Simulation summary

With DFT-PBE, we obtain for a neutral Cd vacancy in CdSiN2 (R3m) (28-atom cell, from the pure elements) an energy of formation of 1.46 eV.

Calculations on a sheet of Bi₃SbTe₆ (Pm) (2 monolayers) with rev-vdW-DF2 yield a calculated minimum direct energy gap of 0.542 eV.

Calculations on Pd₃CuSn₄ (101̄0) (P3̄m1) (t_film = 10.7 Å) with optB88-vdW (remark: doubtful: it includes the strain energy of another functional's geometry) yield a surface energy per unit area of 1.03 J/m².

With DFT (LDA), we obtain for ordered ZrSi₀.₅Ge₀.₅ (010) (P2₁/m) (t_film = 7.7 Å) a DOS near E_F (about ±0.2 eV) of 0.521 states/eV per atom.

Calculations on silicon-II (001) (t_film = 7.9 Å) with DFT-PBEsol yield a DOS near E_F (about ±0.4 eV) of 0.403 states/eV per atom.

With DFT-PBE, we obtain for a hafnium dopant on a niobium site (Hf_Nb) in K₂TaNbO₆ (Pm) (1 out of 4) (remark: doubtful) a total spin magnetic moment of the cell of 0.161 μB and a largest on-site spin moment of 0.018 μB.

Calculations on the neutral molybdenum self-interstitial (Moᵢ) in TiMoC (P3m1) (27-atom cell, μ_i = μ_i(pure element)) with PET-OMAD-S (machine-learned potential) yield an energy of formation of 6.03 eV.

Calculations on Zr₂SnSiO₈ (I4̄m2) with SevenNet-0 (machine-learned potential) yield a G_VRH of 59.99 GPa, a VRH-averaged elastic modulus E of 162.3 GPa, a second-order elastic constant C11 of 306.1 GPa, a second-order elastic constant C12 of 93.35 GPa, a second-order elastic constant C13 of 121.1 GPa and a second-order elastic constant C33 of 382.9 GPa.

Calculations on chromium monosilicide (001) (P2₁3) (t_film = 9.2 Å) with DFT-PBE (remark: doubtful) yield an average nearest-neighbor distance ⟨d_NN⟩ of 2.365 Å, a slab thickness between the outermost nuclei of 7.758 Å and a shortest interatomic distance of 2.326 Å.

With DFT-PBEsol, we obtain for WMoC (010) (Pna2₁) (t_film = 12.2 Å) (remark: doubtful: it includes the strain energy of another functional's geometry) a surface energy per unit area of 3.41 J/m².

With Stillinger-Weber (force field), we obtain for zinc-blende ZnS (F4̄3m) a G_VRH of 21.83 GPa, a VRH-averaged elastic modulus E of 59.96 GPa, a second-order elastic constant C11 of 104.5 GPa, a second-order elastic constant C12 of 66.14 GPa, a second-order elastic constant C44 of 23.80 GPa and a ν (Hill average) of 0.373. In experiments on it, the shear modulus is 31.5 GPa (sphalerite, 298 K), the Young's modulus is 74.5 GPa (Cleartran), the C11 is 103.2 GPa (zincblende, 293 K, resonance method), the C12 is 65 GPa (sphalerite, single crystal, 298 K), the C44 is 46.1 GPa (cubic, 293 K) and the Poisson's ratio is 0.31 (sphalerite, isotropic polycrystal average).

With DFT (LDA), we obtain for Sn2PbSiGe4 (Pm) a mean atomic volume of 25.9 Å³ per atom.

With DFT (LDA), we obtain for an antimony dopant on a tin site (Sb_Sn) (next to 3 Au, 2 Pd and 2 Sn) in InPdAu₃Sn₃ (Pm) (8.33% Sb doping) (remark: doubtful: the cells may differ in a second way, such as a distortion that only some of them made, so their differences needn't come from the stated change) a DOS near E_F (about ±0.4 eV) of 0.360 states/eV per atom.

With DFT-PBEsol, we obtain for VWMoSi₆ (100) (Fmm2) (t_film = 9.0 Å) a WF of 4.31 eV.

With SevenNet-l3i5 (machine-learned potential), we obtain for neutral fluorine at an interstitial site (Fᵢ) in rock-salt lead telluride (32-atom host supercell, Te-rich regime) an energy of formation of -2.51 eV.

Calculations on the (100) surface of ZrTa2 (I4/mmm) (5.0 Å film) with WC yield a DOS near E_F (about ±0.2 eV) of 1.052 states/eV per atom.

With PBE+D3(BJ), we obtain for neutral antisite sulfur on the cadmium sublattice (S_Cd) (site 3 of 3) in MgCd₃Zn₂S₆ (P1) (periodic cell with 24 atoms) a total spin magnetic moment of the cell of 1.989 μB and a largest on-site spin moment of 0.854 μB.

Calculations on MnNiAs (F-43m) with DFT-PBE yield a calculated band gap of 0.00 eV.

With DFT-PBE, we obtain for chalcopyrite BeGeAs₂ a K_0 of 69 GPa.

With MACE-MPA-0 (machine-learned potential), we obtain for MgOsO₃ (R3̄c) a mean atomic volume of 10.6 Å³ per atom.

Calculations on ordered Sc₀.₅In₀.₅N (101̄0) (R3̄m) (t_film = 4.7 Å) with SCAN yield a calculated band gap of 0.00 eV.

Calculations on a neutral Zr vacancy (site 2 of 2) in Zr2GeSiO8 (Cmm2) (24-atom cell, from the pure elements) with MACE-MPA-0 (machine-learned potential) yield an energy of formation of 14.05 eV.

Calculations on the neutral oxygen vacancy (V_O) in nickel oxide (P4₂/mmc) (32-atom host supercell, O-rich regime) with r²SCAN+rVV10 (remark: doubtful: it includes the strain energy of another functional's geometry) yield an energy of formation of 4.14 eV.

Calculations on Mg₂SnSiN₄ (100) (I4̄) (t_film = 11.8 Å) with optB88-vdW (remark: doubtful: it includes the strain energy of another functional's geometry) yield a surface energy per unit area of 2.95 J/m².